PBEsol on r2SCAN+rVV10 geometries run on m-HfO2 (001) slab in vacuum (P21/c, 6 cation layers), 2×1 cell, bare, doped with 2 N for O and 1 O vacancy per 53 Å² cell, dopants in the second cation layer (remark: not checked against measurements) finished: E_sol (NH3 in, H2O out) = 3.032 eV per N, change in vacuum-level discontinuity on dopant incorporation (surface near the dopants minus remote surface) = -0.16 eV
dielectric-dependent range-separated hybrid r2SCAN run on Cl substituting for Zr in an isolated β-ZrNCl monolayer (remark: the same atoms are lower as another defect; such values missed their lab check) finished: transition level ε(+1/0) measured from the VBM = 1.22 eV, transition level ε(+1/0) measured down from the CBM = 2.66 eV, charge-state transition energy E(+1/0) on the absolute vacuum scale = -6.75 eV, transition level ε(0/-1) measured from the VBM = 1.66 eV, transition level ε(0/-1) measured down from the CBM = 2.23 eV, charge-state transition energy E(0/-1) on the absolute vacuum scale = -6.31 eV
DFT-r2SCAN run on Ru (P63/mmc), Sn on Ru's site at the I2 stacking fault on (0001) finished: Bader charge of Sn at the site nearest the fault plane = 0.56 e, distance between tin and its closest atom, for Sn on the site nearest the fault plane = 2.758 Å, net atomic charge of Sn from Bader analysis, far from the fault = 0.63 e, nearest-neighbor distance of Sn far from the fault = 2.719 Å, relaxation volume far from the fault = 6.0 Å^3
ωB97M-V//ωB97X-D3(BJ) run on gas-phase ion-pair formation e⁻ + SnCl3(OSiMe3) → SnCl3⁻ + OSiMe3⁺ (rearranged) + e⁻ (remark: not checked against measurements) finished: thermodynamic energy threshold E_thr at 0 K = 5.74 eV
DFT-r2SCAN run on amorphous InGaZnO4, O atom (bonded to 1 In, 1 Ga and 2 Zn; 3.48 Å from the defect) at an O vacancy holding one H (charge +1; as H on metal; the missing O was bonded to 1 In and 3 Zn; nearest metals Zn at 1.9 Å, Zn at 2.0 Å, In at 2.0 Å, Zn at 2.8 Å and Zn at 3.3 Å) (remark: such values missed their lab check; a learned potential made the glass; includes a lasting rearrangement of the glass) finished: C_Q (e²qQ/h) of ¹⁷O = -2.92 MHz, asymmetry ηQ of the quadrupole coupling tensor = 0.59
DFT-PBEsol run on Al,Ga-codoped polar orthorhombic (Pca2_1) Hf0.5Zr0.5O2 with Al on 3.12% and Ga on 3.12% of the cation sites and compensating vacancies on 1.56% of the O sites, stress-free, one quasi-random Hf15Zr15AlGaO63 cell, lowest unconstrained path found for polarization reversal in 32 formula units (remark: not checked against measurements) finished: polarisation switching barrier = 30.5 meV per formula unit
DFT-PBEsol run on Al,Ge-codoped polar orthorhombic (Pca2_1) ZrO2 with Al on 6.25% and Ge on 3.12% of the cation sites and compensating vacancies on 1.56% of the O sites, stress-free, one quasi-random Zr29Al2GeO63 cell (remark: not checked against measurements; the polar phase is strongly distorted) finished: BH = 188 GPa, Hill-averaged shear modulus = 70 GPa
DFT-HSE06 run on wurtzite ZnO (P63mc), Cu on Zn's site next to a vacancy of Zn, charge -2, spin 1/2, about Cs symmetry, nucleus: Zn with 4 O at 1.94 to 1.97 Å, 3.29 Å from the atom with the most spin (remark: the isotropic part lacks core polarization) finished: ⁶⁷Zn Fermi contact parameter a = -1.21 MHz, ⁶⁷Zn anisotropic hyperfine constant b (A∥ = a + 2b) = 0.19 MHz
optB88-vdW//rev-vdW-DF2 run on reaction Co(iPr-dad)2(g) + 3/2 SiH3Cl(g) → CoSi(s) + 2 CH3CH(CH3)NCCHNC(CH3)CH3(g) + 1/2 SiHCl3(g) + 4 H2(g), iPr-dad: 1,4-diisopropyl-1,4-diazabutadiene (remark: this method missed its lab check, putting depositions too far uphill) finished: reaction energy (electronic) = 2.59 eV, ΔG_rxn (200 °C, each gas at 1 bar) = -0.83 eV, ΔG_rxn (300 °C, each gas at 1 bar) = -1.42 eV, ΔG_rxn (400 °C, each gas at 1 bar) = -2.02 eV
transition-state theory on r2SCAN+rVV10 run on TiN (100), bare, reaction Ru(PhEt)(Et-chd) → Ru(PhEt)* + Et-chd* (Ru(PhEt)(Et-chd) = (1-ethyl-1,4-cyclohexadiene)(ethylbenzene)ruthenium) at a full inhibitor layer of pyridine (bound by pyridine → C5H4N* + ½ H2; 4.5 per nm²), less one molecule per cell,, 1.78 nm² cell, gas at 10 Pa (remark: not checked against measurements; from a constrained structure, not a true saddle; with estimated vibrations) finished: lg of the reactive collision probability at the surface at 250 °C = -42.5
detailed balance with unit sticking on r2SCAN+rVV10//rev-vdW-DF2 run on Co(EtCp)2 adsorbed on Al/Co-terminated CoAl(110) (remark: the same calculation in rev-vdW-DF2 missed its lab check on binding energies; the slab's lower magnetic state isn't used) finished: log10 of the rate constant for desorption in s⁻¹ at 200 °C = 0.6, log10 of the rate constant for desorption in s⁻¹ at 300 °C = 3.9, log10 of the rate constant for desorption in s⁻¹ at 400 °C = 6.2
r2SCAN+rVV10 run on adsorbed PH3 on β-Si3N4(0001) with surface densities of 6.0 nm⁻² NH2 and 6.0 nm⁻² NH, coverage 0.67 per nm², intact finished: Bader net charge on the adsorbed molecule or its fragments = -0.02 e, adsorbate-induced shift of the vacuum level = 0.14 eV